DFT results

low-cristobalite SiO2 (101) facet terminated by single silanols at 4.9/nm², C atom (in C4H12N2Sb; bonded to 3 H and N; one of 4 alike) of the adsorbed product of the step O-H* + Sb(NMe2)3 → O-Sb(NMe2)2* + HNMe2, surface coverage 0.61 nm⁻² by PBEsol ΔSCF on r2SCAN+rVV10 geometries (remark: its lab check passed, but had no case like this; the product may have lower forms; less sure, as electrons probably drifted into a level that the hole pulls down) => core-level C 1s binding energy (from the vacuum level of the adsorbate-free surface, calibrated to one measured line) 291.11 eV
bare monoclinic ZrO2(-111), C atom (bonded to 2 H, C and Ga; C-C 1.53 Å, C-Ga 1.99 Å) of intact adsorbed GaEt3, coverage 0.75 per nm² by HSE06 ΔSCF on r2SCAN+rVV10 geometries (remark: its lab check passed, but had no case like this) => core-level C 1s binding energy (from the vacuum level of the adsorbate-free surface, calibrated to one measured line) 288.22 eV
non-crystalline HfO2 carrying 6.7 OH per nm² of surface, C atom (in a molecule with no bond to the surface; bonded to 2 H and 2 C; one of 2 alike) of intact adsorbed 3-hexyne, surface coverage 0.84 nm⁻² by PBEsol ΔSCF on r2SCAN+rVV10 geometries (remark: its lab check passed, but had no case like this; one small patch, and a learned potential made the glass) => core-level C 1s binding energy (from the vacuum level of the adsorbate-free surface, calibrated to one measured line) 290.08 eV
clean W(110) surface, C atom (bonded to H, 2 C and Zr, and to W of the surface; one of 2 alike) of intact adsorbed ZrCp(NMe2)3, surface coverage 0.88 nm⁻² by PBEsol ΔSCF on r2SCAN+rVV10 geometries (remark: its lab check passed, but had no case like this; partly dissociated, with a bond stretched by over 18%) => core-level C 1s binding energy (from the Fermi level, calibrated to one measured line) 284.35 eV
amorphous Si3N4 with surface densities of 4.3 F per nm² and 4.3 NH per nm², C atom (in CO; bonded to O, and to N and Si of the surface) of reacted CO (inserted into a surface Si-N bond), surface coverage 0.86 nm⁻² by PBEsol ΔSCF on r2SCAN+rVV10 geometries (remark: its lab check passed, but had no case like this; one small patch, and a learned potential made the glass; the surface is metastable, as it has a lower form; other products may be lower; less sure, as electrons probably drifted into a level that the hole pulls down) => core-level C 1s binding energy (from the vacuum level of the adsorbate-free surface, calibrated to one measured line) 291.80 eV
hydroxylated hexagonal (wurtzite) ZnO(10-10) with terminal OH at 3.0, bridging OH at 3.0 and H2O at 3.0 per nm², C atom (in C6H18HfN3; bonded to 3 H and N; one of 6 alike) of the adsorbed product of the step O-H* + Hf(NMe2)4 → O-Hf(NMe2)3* + HNMe2, surface coverage 0.75 nm⁻² by r2SCAN ΔSCF on r2SCAN+rVV10 geometries (remark: its lab check passed, but had no case like this; the product may have lower forms) => core-level C 1s binding energy (from the vacuum level of the adsorbate-free surface, calibrated to one measured line) 289.90 eV
clean Co(0001) surface, C atom (in C2H5; bonded to 3 H and C, and to Co of the surface) of the adsorbed product of the step ZnEt* → Zn* + Et* (earlier: ZnEt2 dissociates at its bond to Et), surface coverage 1.19 nm⁻² by PBEsol ΔSCF on r2SCAN+rVV10 geometries (remark: its lab check passed, but had no case like this; the product may have lower forms) => core-level C 1s binding energy (from the Fermi level, calibrated to one measured line) 284.76 eV
clean Ru(0001) surface, C atom (bonded to 3 H and B, and to Ru of the surface; one of 3 alike) of intact adsorbed BMe3, surface coverage 0.99 nm⁻² by r2SCAN ΔSCF on r2SCAN+rVV10 geometries (remark: its lab check passed, but had no case like this) => core-level C 1s binding energy (from the Fermi level, calibrated to one measured line) 283.68 eV
clean Mo(110) surface, C atom (bonded to H, 2 C and Co, and to Mo of the surface; one of 2 alike) of intact adsorbed CoCp2, surface coverage 0.89 nm⁻² by r2SCAN ΔSCF on r2SCAN+rVV10 geometries (remark: its lab check passed, but had no case like this; partly dissociated, with a bond stretched by over 18%) => core-level C 1s binding energy (from the Fermi level, calibrated to one measured line) 284.26 eV
bare, unpassivated (10-10) AlN, C atom (bonded to 2 F and 2 C; one of 4 alike) of intact adsorbed octafluorocyclobutane, surface coverage 1.08 nm⁻² by PBEsol ΔSCF on r2SCAN+rVV10 geometries (remark: its lab check passed, but had no case like this; less sure, as electrons probably drifted into a level that the hole pulls down) => core-level C 1s binding energy (from the vacuum level of the adsorbate-free surface, calibrated to one measured line) 296.17 eV
clean (100) surface of silicon with p(2×2) ordering of buckled dimers, C atom (in C5H5Mg; bonded to H, 2 C and Mg; one of 5 alike) of the adsorbed product of the step MgCp2 → Mg(C5H5)* + C5H5*, surface coverage 0.85 nm⁻² by HSE06 ΔSCF on r2SCAN+rVV10 geometries (remark: its lab check passed, but had no case like this; the product may have lower forms) => core-level C 1s binding energy (from the vacuum level of the adsorbate-free surface, calibrated to one measured line) 289.13 eV
hydroxyl-terminated α-Al2O3(0001) at a bridging OH coverage of 15.3 nm⁻², C atom (in a molecule with no bond to the surface; bonded to 3 H and C; one of 4 alike) of intact adsorbed SiH2(NEt2)2, surface coverage 0.73 nm⁻² by HSE06 ΔSCF on r2SCAN+rVV10 geometries (remark: its lab check passed, but had no case like this) => core-level C 1s binding energy (from the vacuum level of the adsorbate-free surface, calibrated to one measured line) 289.26 eV
TiN(111), with a full layer of O in the places of the next N, and H on one O in three, C atom (in C12H35HfN4; bonded to 3 H and C; one of 4 alike) of reacted Hf(NEtMe)4 (turned into C12H35HfN4 (with H3 from the slab, on O)), coverage 0.62 per nm² by PBEsol ΔSCF on r2SCAN+rVV10 geometries (remark: its lab check passed, but had no case like this; an idealized termination; other products may be lower; the hole is probably overscreened in this small cell) => core-level C 1s binding energy (from the Fermi level, calibrated to one measured line) 286.28 eV
clean (100) surface of germanium with p(2×2) ordering of buckled dimers, C atom (bonded to 2 H, C and Ga; C-C 1.52 Å, C-Ga 2.07 Å) of intact adsorbed GaEt3, surface coverage 0.78 nm⁻² by PBEsol ΔSCF on r2SCAN+rVV10 geometries (remark: its lab check passed, but had no case like this; at best metastable, as a reacted form is lower) => core-level C 1s binding energy (from the vacuum level of the adsorbate-free surface, calibrated to one measured line) 288.24 eV
hydroxylated bixbyite In2O3(111) surface with 3.4 bridging OH groups per nm², C atom (in C9H17N2Zr; bonded to 3 H and N; 1.8 Å above the adsorbate-free surface's top heavy atom; one of 3 alike) of the adsorbed product of the step O-H* + ZrCp(NMe2)3 → O-Zr(C5H5)(NMe2)2* + HNMe2, surface coverage 0.56 nm⁻² by PBEsol ΔSCF on r2SCAN+rVV10 geometries (remark: its lab check passed, but had no case like this; the product may have lower forms) => core-level C 1s binding energy (from the vacuum level of the adsorbate-free surface, calibrated to one measured line) 289.82 eV
H/Si0.5Ge0.5(100)-(2×1) with two H per dimer, one on each atom, C atom (in C2H6In; bonded to 3 H and In; one of 2 alike) of the adsorbed product of the step Si-H* + InMe3 → Si-InMe2* + CH4, surface coverage 0.82 nm⁻² by r2SCAN ΔSCF on r2SCAN+rVV10 geometries (remark: its lab check passed, but had no case like this; one random arrangement of the alloy; the product may have lower forms) => core-level C 1s binding energy (from the vacuum level of the adsorbate-free surface, calibrated to one measured line) 288.13 eV